Simulation summary

| Formula | Space group | System | Method | Electron work function [eV] |
|---|---|---|---|---|
| BiNdLi | Pnma, No. 62 | (111) surface | r2SCAN+rVV10 | 2.57 |
| CeCoAl4 | Pmma | (001) surface | DFT-r2SCAN | 3.07 |
| Cu7Ni4Li | P-1, No. 2 | (-121) surface, no spin | RPBE | 4.52 |
| Ti3Si | P42/n, No. 86 | (111) surface | DFT-r2SCAN | 3.71 |
| EuH | Fm-3m, No. 225 | (311) surface | DFT-r2SCAN | 2.74 |
| Sn4In2NiLu2 | Cmmm, No. 65 | (151) surface, no spin | DFT-PBEsol | 4.01 |
| L21 VCo2Si | - | (211) surface | DFT-r2SCAN | 4.30 |
| Co4Fe5 | I4/mmm, No. 139 | (310) surface | DFT-r2SCAN | 4.11 |
| InY2 | Pnma, No. 62 | (102) surface | DFT-r2SCAN | 2.90 |
| La9In4 | I4/m | (301) surface | DFT-r2SCAN | 3.22 |
| CoPr3C4 | C2/m, No. 12 | (100) surface, no spin | DFT-r2SCAN | 2.51 |
| RhRu4FeTi2B2 | P4/mbm, No. 127 | (311) surface | DFT-r2SCAN | 4.57 |
| Hf2Si | I4/mcm, No. 140 | (211) surface | DFT-PBEsol | 4.21 |
| Ti3Nb2 | I4/mmm | (110) surface | r2SCAN+rVV10 | 4.73 |
| GaNbZr | P63/mmc, No. 194 | (21-30) surface | r2SCAN+rVV10 | 4.16 |
| BiRhSb | P21/c, No. 14 | (010) surface | RPBE | 4.27 |
| Ca2In | Pnma | (112) surface | r2SCAN+rVV10 | 3.11 |
| OsB | P-6m2 | (11-20) surface | DFT-r2SCAN | 4.83 |
| Sc6Sb5Te | C2/m | (131) surface | r2SCAN+rVV10 | 4.00 |
| Zr2Co2Zn | Immm | (112) surface | DFT-r2SCAN | 4.03 |
| Hf3Ge | P42/n, No. 86 | (120) surface | DFT-r2SCAN | 3.76 |
| BaAgTe2 | P4/nmm | (112) surface | DFT-r2SCAN | 3.32 |
| Co2PrAs2 | I4/mmm, No. 139 | (103) surface | DFT-r2SCAN | 3.99 |
| Ga3Gd | P63/mmc, No. 194 | (0001) surface | DFT-r2SCAN | 3.74 |
| Sc2PbO2 | I4/mmm, No. 139 | (103) surface | DFT-r2SCAN | 3.66 |
| Sn3Zn2Ca3 | Cmcm, No. 63 | (041) surface | DFT-r2SCAN | 2.89 |
| PtCoO2 delafossite | - | (11-20) surface, no spin | DFT-r2SCAN | 4.57 |
| Ti3CSb | Cmcm | (130) surface | DFT-r2SCAN | 4.05 |
| Cu2La3 | R-3, No. 148 | (10-11) surface | DFT-r2SCAN | 3.01 |
| Ni7Hf2 | C2/m, No. 12 | (001) surface, no spin | DFT-r2SCAN | 4.94 |
| ZrPdGa2 | Pnma | (013) surface | DFT-r2SCAN | 4.35 |
| Ti4C3 | C2/m | (001) surface | DFT-r2SCAN | 3.02 |